First-principles data

At the HSE06 ΔSCF level, a Si atom (bonded to 1 F at 1.59 Å, 1 O at 1.62 Å and 2 Si at 2.33 to 2.36 Å; bonded to the added F; 0.8 Å into the Si from the interface) at a Si dangling bond (backed by two Si and one O) with added F (charge 0; 0.2 Å into the Si from the interface) in a stack of Si(001)–SiO2 interface model 3 (remark: atoms' shifts narrowly missed their lab check; one small model of the interface; the frozen core made Si's shifts 12% too large in test molecules) shows a Si 2p core-level shift relative to the mean binding energy inside defect-free Si of 1.98 eV.
According to HSE06 ΔSCF, a Si atom (bonded to 4 C at 1.83 to 1.89 Å; 1.8 Å from the defect's centre; 1.4 Å into the 4H-SiC from the interface at the C face (000-1) of 4H-SiC) at a C dangling bond (backed by three Si) (charge 0; spin moment 1 μB; 1.0 Å into the 4H-SiC from the interface at the C face (000-1) of 4H-SiC) in a stack of model 3 of the polar SiO2/4H-SiC interfaces (remark: atoms' shifts narrowly missed their lab check; one small model of the interface; the mean of any spin-split line; the frozen core made Si's shifts 12% too large in test molecules) has a Si 2p core-level shift (CLS) referenced to the same atom in the defect-free cell of -0.04 eV.